Calculated properties

Q: What does r2SCAN+rVV10 give for an unsaturated bond on a C atom bonded to three Si atoms, close to the interface of SiO2 on the polar faces of 4H-SiC, model 3 (0.8 Å into the 4H-SiC from interface 2, the C face, (000-1), of 4H-SiC against SiO2, total charge 0, reaction: C• + H2 → C-H + H) (remark: one path at one site in one model; the same calculation in HSE06 missed its lab check)?
A: The relative energy of the initial state (zero: separated neutral dangling bond and H2 gas molecule) is 0.67 eV, the ETS − E(DB⁰) − E(H2, gas) is 0.73 eV, the EFS − E(DB⁰) − E(H2, gas) is 0.55 eV and the ΔE_rxn (separated reactants → separated products) is 0.30 eV.

Q: What does LC-ωPBE give for an unsaturated bond on a Si atom bonded to three N atoms, close to the interface of Si3N4 on GaN(1-100) (5.0 Å into the amorphous Si3N4 from interface 2, total charge 0, reaction: Si• + H2 → Si-H + H) (remark: one path at one site in one model; the bonds that change differ from those named; the released atom ends up bonded, not free; an end point may not be fully relaxed; not checked against measurements)?
A: The relative energy of the initial state (zero: separated neutral dangling bond and H2 gas molecule) is 0.64 eV, the ETS − E(DB⁰) − E(H2, gas) is 1.08 eV and the ΔE_rxn (separated reactants → separated products) is 0.65 eV.

Task: estimate the HISS result for a silicon dangling bond back-bonded to three silicon atoms near the interface of SiO2 with Si(001) (0.7 Å into the Si from interface 2, total charge 0, reaction: Si• + H2 → Si-H + H) (remark: one path at one site in one model; the released atom ends up bonded, not free; an end point may not be fully relaxed; the same calculation in HSE06 missed its lab check).
Answer: relative energy of the initial state (zero: separated neutral dangling bond and H2 gas molecule) 0.02 eV and ΔE_rxn (separated reactants → separated products) 1.04 eV

Q: What does HISS give for a Si dangling bond (backed by two Si and one Ge, a model of the Pb1 centre) near the interface of SiO2 layer on Si0.75Ge0.25(001) strained to match silicon in-plane (1.0 Å into the Si0.75Ge0.25 from interface 1, total charge 0, reaction: Si• + H2 → Si-H + H) (remark: one path at one site in one model; the same calculation in HSE06 missed its lab check)?
A: The relative energy of the initial state (zero: separated neutral dangling bond and H2 gas molecule) is 0.12 eV, the ETS − E(DB⁰) − E(H2, gas) is 1.32 eV, the EFS − E(DB⁰) − E(H2, gas) is 1.15 eV and the ΔE_rxn (separated reactants → separated products) is 1.13 eV.

Q: What does HISS give for a silicon dangling bond back-bonded to three silicon atoms near the interface of HfSiO4 with Si(001) (0.6 Å into the Si from interface 1, the upper (001) face of Si against HfSiO4, total charge 0, reaction: Si• + H2 → Si-H + H) (remark: one path at one site in one model; the released atom ends up bonded, not free; the same calculation in HSE06 missed its lab check)?
A: The relative energy of the initial state (zero: separated neutral dangling bond and H2 gas molecule) is 0.10 eV, the ETS − E(DB⁰) − E(H2, gas) is 1.19 eV and the ΔE_rxn (separated reactants → separated products) is 1.04 eV.

Task: estimate the LC-ωPBE result for a threefold-coordinated Ge atom with one dangling bond and three Ge neighbours, near the interface between GeO2 and Ge(001) (model no. 2) (2.3 Å into the Ge from interface 1, total charge 0, reaction: Ge• + H2 → Ge-H + H) (remark: one path at one site in one model; the released atom ends up bonded, not free; not checked against measurements).
Answer: relative energy of the initial state (zero: separated neutral dangling bond and H2 gas molecule) 0.12 eV, ETS − E(DB⁰) − E(H2, gas) 1.41 eV and ΔE_rxn (separated reactants → separated products) 1.18 eV

Task: estimate the r2SCAN+rVV10 result for an Al dangling bond (backed by three N) near the interface of Si3N4 on the polar faces of Al0.25Ga0.75N (0.7 Å into the Al0.25Ga0.75N from interface 1, the metal face, (0001), of Al0.25Ga0.75N against Si3N4, total charge 0, reaction: Al• + H2 → Al-H + H) (remark: one path at one site in one model; the H2 is bound to the site; the released atom ends up bonded, not free; not checked against measurements).
Answer: relative energy of the initial state (zero: separated neutral dangling bond and H2 gas molecule) 0.41 eV, ETS − E(DB⁰) − E(H2, gas) 0.91 eV, EFS − E(DB⁰) − E(H2, gas) -0.30 eV and ΔE_rxn (separated reactants → separated products) 1.00 eV